Computed values

[r2SCAN meta-GGA] Ba₆IrIn₂ (P2₁/c): elastic tensor component C46 = 0.4 GPa
[r2SCAN meta-GGA] SrRh(PO4)2 (C2/m): elastic tensor component C46 = -9.3 GPa
[r2SCAN meta-GGA] CaLa₆Mg₂ (C2/m): elastic tensor component C44 = 24.8 GPa, elastic tensor component C55 = 15.6 GPa, elastic tensor component C66 = 22.6 GPa, elastic tensor component C15 = -6.6 GPa, elastic tensor component C25 = 1.3 GPa, elastic tensor component C35 = 6.2 GPa
[r2SCAN meta-GGA] Ag₂ZrS₃ (Cc): elastic tensor component C44 = 10.9 GPa, elastic tensor component C55 = 21.6 GPa, elastic tensor component C66 = 9.8 GPa, elastic tensor component C15 = 5.5 GPa, elastic tensor component C25 = 2.0 GPa, elastic tensor component C35 = 4.6 GPa
[r2SCAN meta-GGA] Y3ZnN (Pm-3m): elastic tensor component C11 = 182 GPa, elastic tensor component C12 = 39.3 GPa, elastic tensor component C44 = 62.8 GPa
[r2SCAN meta-GGA] Ti₃Rh₃Ga₂ (R3m): elastic tensor component C11 = 318 GPa, elastic tensor component C12 = 126 GPa, elastic tensor component C13 = 113 GPa, elastic tensor component C33 = 315 GPa, elastic tensor component C44 = 83.4 GPa, elastic tensor component C14 = -17.7 GPa
[r2SCAN meta-GGA] Ti₂NbN₃ (Immm): elastic tensor component C44 = 146 GPa, elastic tensor component C55 = 254 GPa, elastic tensor component C66 = 151 GPa
[r²SCAN+rVV10] La₄SnAs₂S (P2/m): elastic tensor component C46 = 18.6 GPa
[r2SCAN meta-GGA] AuCrS₂ (R-3m): elastic tensor component C11 = 113 GPa, elastic tensor component C12 = 39.2 GPa, elastic tensor component C13 = 66.7 GPa, elastic tensor component C33 = 319 GPa, elastic tensor component C44 = 16.3 GPa, elastic tensor component C14 = 1.1 GPa
[r²SCAN+U] CrTa₃(PO₄)₆ (R3): elastic tensor component C11 = 147 GPa, elastic tensor component C12 = 25.2 GPa, elastic tensor component C13 = 51.2 GPa, elastic tensor component C33 = 76.1 GPa, elastic tensor component C44 = 60.5 GPa, elastic tensor component C14 = -12.1 GPa
[r2SCAN meta-GGA] lithium holmium tetraphosphate (LiHoP₄O₁₂) (C2/c): elastic tensor component C44 = 36.1 GPa, elastic tensor component C55 = 41.3 GPa, elastic tensor component C66 = 25.4 GPa, elastic tensor component C15 = 11.8 GPa, elastic tensor component C25 = 6.0 GPa, elastic tensor component C35 = 14.4 GPa
[r2SCAN meta-GGA] lithium metaplumbate (Li₂PbO₃) (C2/c): elastic tensor component C46 = -17.1 GPa
[r²SCAN+rVV10] C₄H₇ClN₂Na₂O₄S (Imma): elastic tensor component C11 = 32.8 GPa, elastic tensor component C12 = 8.6 GPa, elastic tensor component C13 = 14.1 GPa, elastic tensor component C22 = 75.6 GPa, elastic tensor component C23 = 25.8 GPa, elastic tensor component C33 = 61.6 GPa
[r2SCAN meta-GGA] Hf₂RhCu (P4/mmm): elastic tensor component C11 = 235 GPa, elastic tensor component C12 = 116 GPa, elastic tensor component C13 = 141 GPa, elastic tensor component C33 = 218 GPa, elastic tensor component C44 = 61.6 GPa, elastic tensor component C66 = 29.0 GPa
[r²SCAN+rVV10] As₂SeS₂ (P2₁/c): elastic tensor component C46 = -6.2 GPa
[r2SCAN meta-GGA] Sc2NiGa2 (Amm2): elastic tensor component C44 = 60.3 GPa, elastic tensor component C55 = 32.4 GPa, elastic tensor component C66 = 66.6 GPa
[r2SCAN meta-GGA] Bi3ScO6 (R-3): elastic tensor component C15 = -5.5 GPa
[r2SCAN meta-GGA] ordered Zr₀.₅Ti₀.₅O₂ (I4₁/a) (remark: elastically unstable): elastic tensor component C16 = 60.2 GPa
[r²SCAN+rVV10] AuSeO₃ (P-1): elastic tensor component C24 = -5.4 GPa, elastic tensor component C25 = -0.2 GPa, elastic tensor component C26 = 0.7 GPa, elastic tensor component C34 = 0.2 GPa, elastic tensor component C35 = 0.6 GPa, elastic tensor component C36 = -4.2 GPa
[r2SCAN meta-GGA] ordered Hf₀.₅Ti₀.₅Sb₀.₅As₀.₅ (P-3m1): elastic tensor component C11 = 169 GPa, elastic tensor component C12 = 78.7 GPa, elastic tensor component C13 = 90.3 GPa, elastic tensor component C33 = 186 GPa, elastic tensor component C44 = 109 GPa, elastic tensor component C14 = -6.2 GPa
[r2SCAN meta-GGA] Sr₂CaMg₂ (P4/mbm): elastic tensor component C11 = 29.1 GPa, elastic tensor component C12 = 12.7 GPa, elastic tensor component C13 = 18.0 GPa, elastic tensor component C33 = 22.3 GPa, elastic tensor component C44 = 16.4 GPa, elastic tensor component C66 = 10.1 GPa
[r²SCAN+U] MnZr₂TaO₈ (C2/m): elastic tensor component C44 = 114 GPa, elastic tensor component C55 = 82.3 GPa, elastic tensor component C66 = 42.9 GPa, elastic tensor component C15 = 23.9 GPa, elastic tensor component C25 = -7.5 GPa, elastic tensor component C35 = 8.7 GPa
[r²SCAN+U] trivanadium heptaoxide (V₃O₇) (C2/c): elastic tensor component C11 = 121 GPa, elastic tensor component C12 = 43.8 GPa, elastic tensor component C13 = 37.6 GPa, elastic tensor component C22 = 281 GPa, elastic tensor component C23 = 62.8 GPa, elastic tensor component C33 = 142 GPa
[r2SCAN meta-GGA] BaAg₂Hg₂O₄ (P4/nbm): elastic tensor component C11 = 77.3 GPa, elastic tensor component C12 = 39.4 GPa, elastic tensor component C13 = 44.3 GPa, elastic tensor component C33 = 125 GPa, elastic tensor component C44 = 14.4 GPa, elastic tensor component C66 = 27.7 GPa
[r²SCAN+U] ZnMn₁₁O₁₆ (C222): elastic tensor component C44 = 58.3 GPa, elastic tensor component C55 = 96.4 GPa, elastic tensor component C66 = 55.0 GPa
[r2SCAN meta-GGA] Sc3Cu2Zn4 (C2/m): elastic tensor component C44 = 49.9 GPa, elastic tensor component C55 = 51.9 GPa, elastic tensor component C66 = 51.7 GPa, elastic tensor component C15 = -18.2 GPa, elastic tensor component C25 = -9.2 GPa, elastic tensor component C35 = -12.5 GPa
[r2SCAN meta-GGA] MoNiP (Pnma): elastic tensor component C11 = 376 GPa, elastic tensor component C12 = 227 GPa, elastic tensor component C13 = 195 GPa, elastic tensor component C22 = 285 GPa, elastic tensor component C23 = 229 GPa, elastic tensor component C33 = 316 GPa
[r2SCAN meta-GGA] SrAg5 (P6/mmm): elastic tensor component C11 = 94.9 GPa, elastic tensor component C12 = 51.6 GPa, elastic tensor component C13 = 54.3 GPa, elastic tensor component C33 = 128 GPa, elastic tensor component C44 = 23.2 GPa
[r²SCAN+U] MgFeGe₂O₆ (C2/c): elastic tensor component C44 = 72.9 GPa, elastic tensor component C55 = 65.6 GPa, elastic tensor component C66 = 50.3 GPa, elastic tensor component C15 = 21.8 GPa, elastic tensor component C25 = 27.0 GPa, elastic tensor component C35 = 11.0 GPa
[r²SCAN+U+rVV10] C₈H₁₆CoO₁₂ (P-1): elastic tensor component C24 = 3.1 GPa, elastic tensor component C25 = 5.2 GPa, elastic tensor component C26 = 0.0 GPa, elastic tensor component C34 = 1.4 GPa, elastic tensor component C35 = 10.4 GPa, elastic tensor component C36 = 2.5 GPa
[r2SCAN meta-GGA] LaPdZn₃ (Cmcm): elastic tensor component C44 = 27.7 GPa, elastic tensor component C55 = 45.7 GPa, elastic tensor component C66 = 29.5 GPa
[r²SCAN+rVV10] C₉H₉NO₂ (P-1): elastic tensor component C45 = -4.6 GPa, elastic tensor component C46 = 1.3 GPa, elastic tensor component C56 = 0.5 GPa